DFT results

NH<sub>2</sub> adlayer on the Rh(111) surface, 1.01 nm² cell by r2SCAN+rVV10//rev-vdW-DF2 (remark: at best metastable in rev-vdW-DF2; the slab's lower magnetic state isn't used) → mean reaction energy per adsorbate for forming the adlayer from NH<sub>3</sub>(g) and H<sub>2</sub>(g), at 12.9 nm⁻² 0.09 eV
4H-SiC in P63mc, Al on Si's site next to a vacancy of C, 4H polytype, charge +1, on the C site with 4 Si at 1.89 Å and the Si site with 4 C at 1.88 to 1.89 Å, atom: Al with 3 C at 1.93 Å, part of the defect by r2SCAN ΔSCF (remark: such values missed their lab check, which had only other elements) → Al 2p core-level binding energy shift relative to substitutional Al on the Si site in charge state -1 1.56 eV, Al 2p initial-state CLS vs. Al_Si (q = -1) 1.68 eV, core-hole screening contribution to the Al 2p binding-energy shift with respect to substitutional Al_Si with charge -1 -0.12 eV
hydroxylated monoclinic HfO2(-111), with 2.3 terminal OH and 2.3 bridging OH per nm², after adsorbing 0.8 HF per nm², 1.31 nm² cell by rev-vdW-DF2//r2SCAN+rVV10 → vacuum-level shift ΔE<sub>vac</sub> from the unmodified surface, with the slab-interior potential as reference -0.01 eV
acetic acid adsorbed on Si(100)-(2×1), with one NH2 and one H on each dimer, and every NH2 on the same side of the row, coverage 0.85 per nm², intact by r2SCAN+rVV10 (remark: at best metastable, as a reacted form is lower in r2SCAN+rVV10) → total Bader charge summed over the adsorbate atoms, net of nuclear charge -0.08 e, adsorbate-induced shift of the vacuum level -0.10 eV
SnS-type SnTe monolayer, at +2% strain along the armchair axis with the other axis held, relaxed from a polar start by DFT-LDA (remark: not checked against measurements) → 2D stress in the armchair direction (tensile positive) 0.81 N/m, 2D stress in the zigzag direction (tensile positive) 0.48 N/m
bare TiN(100), N atom (in C2H6N; bonded to 2 C, and to Ti of the surface) of reacted Sn(NMe2)4 (split into C6H18N3Sn (on Ti) and C2H6N (on Ti)), coverage 0.86 per nm² by RPBE ΔSCF on r2SCAN+rVV10 geometries (remark: not checked against measurements; other products may be lower) → N 1s binding energy shift with respect to N bound to 2 C and one Sn in gas-phase TDMASn after adding the work function of the adsorbate-free surface -2.92 eV
a-Si<sub>3</sub>N<sub>4</sub> slab terminated by NH<sub>2</sub> (4.3 nm⁻²) and NH (4.3 nm⁻²), reaction MoO2Br2 → MoO2Br2* (in which the surface's Si-N bond parts) at a full inhibitor layer of acetic acid (bound by AcOH + NH2* → C2H3O2* + NH3; 4.3 per nm²), 1.16 nm² cell, gas at 10 Pa by transition-state theory on optB88-vdW//r2SCAN+rVV10 (remark: not checked against measurements; its edge-sharing tetrahedra may be unusually reactive; one patch of a glass that a learned potential made; the product can fall back, so it assumes a further step that takes 1 s; the slab has a lower form; with estimated vibrations) → log10(net TOF / s⁻¹) at 250 °C, without competing reactions -3.2, log10(net TOF / s⁻¹) at 400 °C, without competing reactions -5.4, log10(net TOF / s⁻¹) at 550 °C, without competing reactions -6.9
gaseous TiF4(PMe3) by PBE0-D3(BJ) → magnitude of the dipole moment 6.19 D, energy of the highest-lying occupied molecular orbital -7.66 eV, calculated ΔE<sub>HOMO</sub>-LUMO 5.55 eV, vibrational zero-point energy 324.3 kJ/mol, standard entropy S° at 298 K 478 J/(mol K), ω of the strongest IR band (harmonic) 715 cm⁻¹
5-layer stack of BN in Ab Bc Ca Bc Ab stacking, sites lettered from the bottom, anions in capitals by DFT-LDA (remark: not checked against measurements) → interlayer distance between the facing atomic planes of layers 1 and 2 from the bottom 3.228 Å, interlayer distance between the facing atomic planes of layers 2 and 3 from the bottom 3.232 Å, interlayer distance between the facing atomic planes of layers 3 and 4 from the bottom 3.232 Å, interlayer distance between the facing atomic planes of layers 4 and 5 from the bottom 3.228 Å
bare Al(111), Cl atom (in Cl3MoO; bonded to Mo, and to Al of the surface; one of 3 alike) of the adsorbed product of the step MoOCl4 → MoOCl3* + Cl*, coverage 0.91 per nm² by RPBE ΔSCF on r2SCAN+rVV10 geometries (remark: its lab check passed, but had no case like this; the product may have lower forms) → Cl 2p3/2 binding energy (referenced to the Fermi level, calibrated to one measured line) 198.92 eV
a-InGaZnO<sub>4</sub> with OH coverage of 6.9 nm⁻², O atom (bonded to C and Si; accepting an H bond from O; one of 3 alike) of intact adsorbed Si(OEt)4, coverage 0.86 per nm² by r2SCAN+rVV10 (remark: one small patch, and a learned potential made the glass; the surface is metastable, as it has a lower form; partly dissociated, with a bond stretched by over 18%; a bond of the surface opens) → bonded O–C distance 1.42 Å, bonded O–Si distance 1.74 Å, H···A hydrogen-bond length (accepted from O) 1.68 Å, height relative to the topmost heavy atom of the surface before adsorption 1.5 Å
Cu_n (n = 2) on an α-cristobalite SiO<sub>2</sub>(101) slab carrying 4.9 surface NH<sub>2</sub> groups/nm², unreacted with the surface by r2SCAN+rVV10 (remark: this method missed its lab check; may include a change of the surface itself; the surface is metastable, as it has a lower form) → energy of the heaped or upright form less the flat-lying form 0.19 eV